First-principles data

| Compound | Symmetry | System | Functional | Remark | Result |
|---|---|---|---|---|---|
| 4H-silicon carbide | #186 | silicon vacancy defect adjacent to a boron dopant on a silicon site, h-site Si next to h-site Si, N↑ − N↓ equivalent to 3 μB with defect charge -2 and 2 μB with defect charge -3, not the ground-state form but a metastable one at charge -3 | r²SCAN | the spin is unsure; the pair isn't bound at some charges; this method missed its lab check | transition level above valence band (-2/-3) 2.35 eV; transition level below conduction band (-2/-3) 0.26 eV |
| gas-phase dissociative electron attachment e⁻ + BF3(NCMe) → BF2(NCMe)⁻ + F | - | NCMe: acetonitrile | ωB97M-V//ωB97X-D3(BJ) | not checked against measurements | thermochemical threshold energy at 0 K 4.79 eV |
| B2 TiRh | #221 | - | RPBE | not checked against measurements; the lattice has imaginary phonons at 295 K in one or more functionals | Fermi surface area summed over both spins 55.5 Å⁻²; mean Fermi velocity 3.92 ×10⁵ m/s; density of states at the Fermi level 1.48 states/(eV atom) |
| acid attack by aqueous H3O⁺ on the silicon nitride model cluster Si(NH2)2F-NHSiH3 with hydrolysis of its Si–N bond | - | explicit solvation by 2 further H2O, 1 mol dm⁻³ etchant, by an associative mechanism | DLPNO-CCSD(T)/CBS//B3LYP-D4 plus ωB97M-V/SMD solvation | this method missed its lab check; probably overstates the barrier, as another protonated group would leave first; another path, with a much lower barrier, may be taken instead; ωB97M-V's Si-N barriers are far below those from measured etch rates | Gibbs energy barrier at 25 °C (largest rise from the reactants or any minimum reached first) 54.6 kJ/mol; log10 of the Eyring rate per bond in s⁻¹ (25 °C, 1 mol/L of etchant) 3.2 |
| the gas-phase dissociative electron attachment e⁻ + ZrH2F → ZrH2 + F⁻ | - | - | CCSD(T)//ωB97X-D3(BJ) | not checked against measurements | thermochemical threshold energy at 0 K 3.66 eV |
| single Mo adatom at a close-packed Mo(110) step with W occupying half of the edge sites in alternation | - | - | transition-state theory on RPBE with r²SCAN+rVV10's prefactor | the same calculation in r2SCAN+rVV10 missed its lab check on barriers; the added element's arrangement is assumed | rate per path of descending the step by a hop (25 °C) 2.2e-14 s⁻¹; rate per path of descending the step by a hop (100 °C) 3.7e-09 s⁻¹; rate per path of descending the step by a hop (250 °C) 0.0034 s⁻¹; rate per path of descending the step by a hop (400 °C) 6.7 s⁻¹ |
| second transition state in the aqueous cleavage of the Sn-O bond of Sn(CH3)(OH)2-OSn(OH)2CH3 (a cluster model of a tin-oxo resist) by HF | - | 3 further explicit waters, etchant at 1 mol/L, a path on which the metal first binds the new group; at this point: 2 H transfers | ωB97M-V/SMD//B3LYP-D4 | - | Sn-O Wiberg bond order (bond to the leaving group) 0.57; intrinsic atomic orbital charge on the central Sn 1.86 e; intrinsic atomic orbital charge on the leaving O -0.97 e |
| interstitial H near the a-SiO2/a-InGaZnO4 interface in structure model 2 | - | within amorphous InGaZnO4, 0.1 Å off interface 1, attached to 1 O in charge state q = +1, to 1 In and 1 Zn in charge state q = -1, electron chemical potential at the VBM of a-InGaZnO4, H2 molecules as reference | HISS | one site in one model; not checked against measurements | formation energy (charge +1) -3.81 eV; formation energy (charge -1) 3.84 eV |
| amorphous In-Ga-Zn oxide (In:Ga:Zn = 2:1:1) | - | O atom (neighbours In at 2.11 Å (which has 4 O), In at 2.16 Å (5 O), In at 2.25 Å (6 O), In at 2.33 Å (6 O); 2.88 Å from the defect) at interstitial H (charge 0; as H on metal; nearest metals In at 1.9 Å, Ga at 2.5 Å, In at 3.0 Å, Zn at 3.2 Å and In at 3.3 Å) | HSE06 on r²SCAN geometries | a learned potential made the glass; the structure isn't a minimum in HSE06; this form is never the stable one in HSE06 | net s spin on the atom (in its PAW sphere) 0.002 electrons; net p spin on the atom (in its PAW sphere) 0.086 electrons |
| solid Zn(C7H9N)2(C5H9OS)2 (C7H9N has SMILES Cc1cncc(C)c1, C5H9OS has SMILES CC(C)(C)C(=O)[S-]) | - | molecular solid, space group P-1, 2 f.u. per primitive cell, ordered approximation to the disordered crystal | r²SCAN+rVV10//rev-vdW-DF2 | the same calculation in rev-vdW-DF2 missed its lab check on differences between like compounds | static sublimation energy (no vibrations) 197.7 kJ/mol; sublimation enthalpy at 298 K (estimated as the static energy minus 2RT) 192.7 kJ/mol |
| a 3-atom Sb cluster on bare GaN(10-10) | - | lowest form found, unreacted with the surface | GGA-PBEsol | the same calculation in r2SCAN+rVV10 missed its lab check | binding energy per atom against isolated adatoms (positive if bound) 0.79 eV; energy to detach one atom as an isolated adatom 0.64 eV; binding energy per atom against free atoms (positive if bound) 3.21 eV |
| surface reaction CH3CHCH_ads → CH3CCH_ads + H_ads on CoSi(100), Co/Si termination | - | - | optB88-vdW//rev-vdW-DF2 | not checked against measurements | reaction energy (each species adsorbed separately) 0.81 eV |